First-principles data

Q: What does rVV10 give for UNI in P4/nmm (remark: doubtful)?
A: The density of states within about 0.2 eV of the Fermi level is 1.199 states/eV per atom and the spin polarisation near the Fermi level is 100 %.

Q: What does r2SCAN give for the hexagonal YbHg2(10-11) surface in P6/mmm (film thickness 10.6 Å) (remark: doubtful)?
A: The density of states within about 0.2 eV of the Fermi level is 1.324 states/eV per atom.

Q: What does WC give for the monoclinic Y2RhSi2(010) surface in C2/m (film thickness 4.2 Å)?
A: The density of states within about 0.2 eV of the Fermi level is 0.693 states/eV per atom.

Task: estimate the r2SCAN+SOC result for the (100) surface of La3Pd in Pnma (10.8 Å film).
Answer: density of states within about 0.2 eV of the Fermi level 1.280 states/eV per atom

Q: What does r2SCAN+D3(BJ)-ATM give for SrAu2AgGe in Imm2?
A: The density of states within about 0.2 eV of the Fermi level is 0.403 states/eV per atom.

Q: What does v2-sregTM give for the (100) surface of Sr3Al2SnGe in Imm2 (10.8 Å film)?
A: The density of states within about 0.2 eV of the Fermi level is 0.685 states/eV per atom.

Q: What does r2SCAN+rVV10 give for the tetragonal ZrMnGe(001) surface in I4/mmm (film thickness 13.5 Å)?
A: The density of states within about 0.2 eV of the Fermi level is 0.557 states/eV per atom, the spin polarisation near the Fermi level is -5.54 % and the largest spin moment on one atom is 3.564 μB.

Task: estimate the r2SCAN-L result for cubic PdIn in P213 (remark: doubtful).
Answer: density of states within about 0.2 eV of the Fermi level 0.286 states/eV per atom

Q: What does r2SCAN+D4 give for tetragonal Au4Cu in I4/mmm?
A: The density of states within about 0.2 eV of the Fermi level is 0.261 states/eV per atom.

Task: estimate the PBEsol result for a film with its surfaces parallel to the (001) planes of AuBi (thickness ~12 Å, Ag replacing the outermost Au atoms).
Answer: density of states within about 0.2 eV of the Fermi level 0.457 states/eV per atom

Task: estimate the HSE06 result for the tetragonal Ca3ZrPd4(110) surface in P4/mmm (film thickness 12.0 Å) (remark: doubtful).
Answer: density of states within about 0.2 eV of the Fermi level 0.439 states/eV per atom

Q: What does r2SCAN-L give for Sr2Zn3 in Cmce?
A: The density of states within about 0.2 eV of the Fermi level is 0.628 states/eV per atom.

Task: estimate the r2SCAN result for a sheet of V3CrSe8 in R-3m (1 layer).
Answer: density of states within about 0.2 eV of the Fermi level 0.508 states/eV per atom, spin polarisation near the Fermi level 81.54 % and largest spin moment on one atom 2.792 μB

Task: estimate the r2SCAN+rVV10 result for the cubic Ti2NbIn(110) surface in Fm-3m (film thickness 6.9 Å).
Answer: density of states within about 0.2 eV of the Fermi level 1.384 states/eV per atom

Task: estimate the HSE06 result for a film with its surfaces parallel to the (110) planes of MgAuSb (approximately 11 Å thick, indexed in the ordered unit cell, with Sn on the outermost Mg sites) (remark: doubtful).
Answer: density of states within about 0.2 eV of the Fermi level 0.212 states/eV per atom

Q: What does TM give for a film with its surfaces parallel to the (11-20) planes of palladium monotelluride (thickness ~10 Å, Fe replacing the outermost Pd atoms)?
A: The density of states within about 0.2 eV of the Fermi level is 0.693 states/eV per atom and the largest spin moment on one atom is 2.114 μB.

Q: What does HSE06 give for the rhombohedral MgYPd4Sn2(11-20) surface in R-3m (film thickness 9.2 Å) (remark: doubtful)?
A: The density of states within about 0.2 eV of the Fermi level is 0.378 states/eV per atom.

Q: What does HISS give for tetragonal La5Ag4Cu in P4/mmm?
A: The density of states within about 0.2 eV of the Fermi level is 0.620 states/eV per atom.

Q: What does rVV10 give for the tetragonal Ti3TaIn2(110) surface in P4/mmm (film thickness 9.3 Å)?
A: The density of states within about 0.2 eV of the Fermi level is 1.433 states/eV per atom.

Task: estimate the r2SCAN result for the orthorhombic LaPdSn2(100) surface in Cmcm (film thickness 11.2 Å).
Answer: density of states within about 0.2 eV of the Fermi level 0.599 states/eV per atom

Q: What does optB88-vdW give for the hexagonal Pd6Ge2Sb(10-10) surface in P-62m (film thickness 18.5 Å)?
A: The density of states within about 0.2 eV of the Fermi level is 0.222 states/eV per atom.

Q: What does PBEsol give for the monoclinic FrAgF5(100) surface in C2/m (film thickness 8.9 Å)?
A: The density of states within about 0.2 eV of the Fermi level is 0.080 states/eV per atom.

Q: What does PBEsol give for tetragonal CrRu2Zn in P4/mmm?
A: The density of states within about 0.2 eV of the Fermi level is 0.894 states/eV per atom and the mean Fermi velocity is 3.140 10⁵ m/s.

Task: estimate the r2SCAN result for the (100) surface of W5Mo7 in C2/m (6.7 Å film) (remark: doubtful).
Answer: density of states within about 0.2 eV of the Fermi level 0.764 states/eV per atom

Q: What does HSE06 give for a film with its surfaces parallel to the (101) planes of LaSc5Zn4 (approximately 10 Å thick, indexed in the ordered unit cell, with Hf on the outermost Sc sites)?
A: The density of states within about 0.2 eV of the Fermi level is 0.650 states/eV per atom.

Task: estimate the r2SCAN result for the hexagonal Y3PtAl3Si2(10-10) surface in P-62m (film thickness 5.9 Å).
Answer: density of states within about 0.2 eV of the Fermi level 0.311 states/eV per atom

Task: estimate the HSE06 result for the tetragonal BaGa2Ge2(100) surface in I4/mmm (film thickness 4.5 Å).
Answer: density of states within about 0.2 eV of the Fermi level 0.193 states/eV per atom

Q: What does r2SCAN+SOC give for Zr6PdTe2 in P-62m?
A: The density of states within about 0.2 eV of the Fermi level is 0.510 states/eV per atom.

Q: What does PBEsol give for the Cu3Au-type Pt3In(311) surface (film thickness 4.8 Å)?
A: The density of states within about 0.2 eV of the Fermi level is 1.046 states/eV per atom.

Q: What does PBEsol give for rhombohedral RuNi2Cu2 in R-3m?
A: The density of states within about 0.2 eV of the Fermi level is 0.880 states/eV per atom.

Task: estimate the r2SCAN+SOC result for the rhombohedral Hf2InN(11-20) surface in R3m (film thickness 4.8 Å).
Answer: density of states within about 0.2 eV of the Fermi level 0.696 states/eV per atom

Q: What does HSE06 give for the (100) surface of CaHfIr in P4/nmm (11.2 Å film)?
A: The density of states within about 0.2 eV of the Fermi level is 0.764 states/eV per atom.